Ba4AgSbI2 (#10)
functional: HSE
computed energy band gap: 0.00 eV

Pt7SnSb2 (#139)
functional: r²SCAN
Drude plasma frequency: 3.46 eV
v_F,rms: 6.44 ×10⁵ m/s
ρλ: 28.3 ×10⁻¹⁶ Ω m²
smallest principal plasma frequency: 3.36 eV
maximum Drude plasma frequency: 3.66 eV
ρ_0λ along the best axis: 26.9 ×10⁻¹⁶ Ω m²

Ca2NiRhN2 (Pmmm)
functional: r²SCAN
bandwidth of hyperbolic dispersion: 0.70 eV
avg. Im ε_inter for λ from 800 to 2500 nm: 11

Sr10Co2Fe3Mo5O30 (#2)
functional: r2SCAN+U
volume per atom: 12.4 Å³ per atom

LaSc3Co (#221)
functional: r²SCAN
λ at the reflectance dip: 720 nm
reflectance at the dip: 45 %

gamma′-gallium selenide (#166)
functional: r2SCAN+rVV10
m_n* parallel to the (001) plane: 0.15 m0
conduction-band effective mass along c: 0.17 m0
experimental value: GaSe (hexagonal, P63/mmc): electron mass 1.6 m_e (along c); GaSe (phase not stated): electron mass 0.5 m_e (in the basal plane)

Ba3Cr2NpO9 (#164)
functional: r2SCAN+U
volume per atom: 13.6 Å³ per atom

PdIrVO6 (#163)
functional: r2SCAN shifted to the HSE06 gap
long-wavelength limit of the optical refractive index n_∞: 5.37
ion-clamped dielectric constant: 28.9
refractive index at a wavelength of 589 nm: 2.44
optical anisotropy Δn in the long-wavelength limit: 0.566
589 nm birefringence: 0.023
direct optical absorption onset E_onset at 1 μm⁻¹: 0.83 eV

FrMnMo2O8 (#12)
functional: r2SCAN+U
hole effective mass at 4 degrees from the direction perpendicular to the bc plane: 8.9 m0
hole effective mass along b: 26 m0
effective mass of holes at 4° to the c-axis: 44 m0

C10H12ClCuNO4 (#2)
functional: r2SCAN+rVV10
average Bader charge of N: -1.31 e
average Bader charge of H: 0.07 e
average Bader charge of Cu: 1.19 e
average Bader charge of C: 0.44 e
average Bader charge of O: -1.22 e
average Bader charge of Cl: -0.28 e

Co4Ni2Rh3 (#12)
functional: r²SCAN
nickel electric field gradient (V_zz): -0.77 ×10²¹ V/m²
electric field gradient asymmetry η at the nickel nucleus: 0.20
magnitude of e²qQ/h at the Ni site: 3.02 MHz
frequency of the uppermost Ni NQR line: 1.52 MHz

Sc3Zn2Al2 (C2/m)
functional: r²SCAN
400–700 nm absorption cross section per volume of a sphere in water in the small-particle limit: 14 μm²/μm³
700–1350 nm absorption cross section per volume of a sphere in water in the small-particle limit: 4.9 μm²/μm³

Ca3Ni2Pd7 (#166)
functional: r²SCAN
magnetic moment: 0.00 μB per atom

Zr4AuZn (#123)
functional: r²SCAN
interband part of Im ε(ω) at a photon energy of 3 eV: 15
interband part of Im ε(ω) at a photon energy of 5 eV: 7.9

Ag3O (#11)
functional: r²SCAN
bulk resistivity times mean free path along the axis where the product is largest: 85.7 ×10⁻¹⁶ Ω m²

Rb2KCdCl5 (#71)
functional: r2SCAN+rVV10
Cl 3p electron count per atom (filled states): 5.8
centroid of the occupied Cl 3p PDOS (E_VBM = 0): -1.16 eV